Simulation summary

r2SCAN+rVV10 run on La6ZnSb2 (P-62m) finished: shortest La–Zn bond length = 3.08 angstrom, shortest La–Sb bond length = 3.35 angstrom
r2SCAN run on rhombohedral Al2CuFe2 (R-3m, No. 166) finished: nearest-neighbour Fe–Fe distance = 2.46 angstrom, shortest Cu–Al bond length = 2.50 angstrom
r2SCAN+rVV10 run on triclinic C28H26N4NiS4 (P-1, No. 2) finished: shortest H–C bond length = 1.08 angstrom, shortest N–C bond length = 1.32 angstrom, nearest-neighbour C–C distance = 1.39 angstrom, shortest C–S bond length = 1.72 angstrom, shortest Ni–S bond length = 2.19 angstrom
r2SCAN run on tetragonal CuPd5Mg4 (P4/mmm, No. 123) finished: shortest Pd–Cu bond length = 2.63 angstrom, shortest Mg–Pd bond length = 2.69 angstrom
r2SCAN+rVV10 run on tetragonal NpBa2SbS6 (P4/mmm, No. 123) finished: shortest Sb–S bond length = 2.54 angstrom, shortest Np–S bond length = 2.57 angstrom, shortest Ba–S bond length = 3.53 angstrom
r2SCAN run on orthorhombic Ga4IrSc (Cmcm, No. 63) finished: shortest Ir–Ga bond length = 2.46 angstrom, nearest-neighbour Ga–Ga distance = 2.66 angstrom, shortest Sc–Ga bond length = 2.80 angstrom
r2SCAN run on rhombohedral Ni4CaP2 (R-3m, No. 166) finished: shortest Ni–P bond length = 2.22 angstrom, shortest Ca–P bond length = 3.03 angstrom
r2SCAN+rVV10 run on orthorhombic SrBa2Na3As2P (Amm2, No. 38) finished: shortest Na–P bond length = 2.98 angstrom, shortest Na–As bond length = 3.04 angstrom, shortest Sr–P bond length = 3.18 angstrom, shortest Ba–P bond length = 3.29 angstrom
r2SCAN run on orthorhombic Au10Cu2La (Fmmm, No. 69) finished: shortest Cu–Au bond length = 2.65 angstrom, nearest-neighbour Au–Au distance = 2.72 angstrom, shortest La–Au bond length = 3.19 angstrom
r2SCAN run on rhombohedral Ir3Mg2Ge (R-3m, No. 166) finished: shortest Ir–Ge bond length = 2.47 angstrom, shortest Mg–Ir bond length = 2.87 angstrom
r2SCAN run on Li4RhAgSn2 (P-4m2) finished: shortest Li–Sn bond length = 2.69 angstrom, shortest Rh–Sn bond length = 2.69 angstrom, nearest-neighbour Li–Li distance = 2.74 angstrom, shortest Li–Ag bond length = 2.80 angstrom
r2SCAN run on La3CoSn3 (C2/m) finished: shortest Co–Sn bond length = 2.69 angstrom, nearest-neighbour Sn–Sn distance = 3.04 angstrom, shortest La–Sn bond length = 3.24 angstrom, shortest La–Co bond length = 3.25 angstrom
r2SCAN run on ZrRh4Zn3 (P4/mmm) finished: shortest Rh–Zn bond length = 2.60 angstrom, shortest Zr–Rh bond length = 2.69 angstrom
r2SCAN+rVV10 run on PdAu2Bi4 (C2/m) finished: shortest Au–Bi bond length = 2.83 angstrom, shortest Pd–Bi bond length = 2.84 angstrom
r2SCAN run on hexagonal Sn3La10Te3 (P-62m, No. 189) finished: shortest La–Te bond length = 3.24 angstrom, shortest La–Sn bond length = 3.25 angstrom, nearest-neighbour La–La distance = 3.34 angstrom
r2SCAN run on Ti4NbNi (P4/mmm) finished: shortest Ti–Ni bond length = 2.60 angstrom, nearest-neighbour Ti–Ti distance = 2.81 angstrom, nearest-neighbour Nb–Nb distance = 2.95 angstrom
r2SCAN run on hexagonal In3Y5 (P63/mcm, No. 193) finished: shortest Y–In bond length = 3.16 angstrom
r2SCAN+rVV10 run on monoclinic C6H6CuIN2O (P21/c, No. 14) finished: shortest Cu–I bond length = 2.60 angstrom
r2SCAN run on orthorhombic Al9Pd4Sc11 (Cmmm, No. 65) finished: shortest Sc–Pd bond length = 2.66 angstrom, nearest-neighbour Al–Al distance = 2.78 angstrom, shortest Pd–Al bond length = 2.79 angstrom, shortest Sc–Al bond length = 2.93 angstrom
r2SCAN+rVV10 run on rhombohedral BiLiGe3Te5 (R3m, No. 160) finished: shortest Ge–Te bond length = 2.85 angstrom, shortest Li–Te bond length = 2.91 angstrom, shortest Bi–Te bond length = 3.09 angstrom
r2SCAN+rVV10 run on Tl2GeAs2Te6 (P-3) finished: shortest As–Te bond length = 2.63 angstrom, shortest Ge–Te bond length = 2.79 angstrom, shortest Tl–Te bond length = 3.36 angstrom
r2SCAN run on tetragonal CuTlCl2F (I4/mcm, No. 140) finished: shortest Cu–F bond length = 1.92 angstrom, shortest Cu–Cl bond length = 2.25 angstrom, shortest Tl–Cl bond length = 3.27 angstrom
r2SCAN run on cubic In12PdY4 (Im-3m, No. 229) finished: shortest Pd–In bond length = 2.66 angstrom, nearest-neighbour In–In distance = 3.09 angstrom, shortest Y–In bond length = 3.31 angstrom
r2SCAN run on RbBa2RuO5 (Immm) finished: shortest Ru–O bond length = 1.98 angstrom, shortest Ba–O bond length = 2.65 angstrom, shortest Rb–O bond length = 3.09 angstrom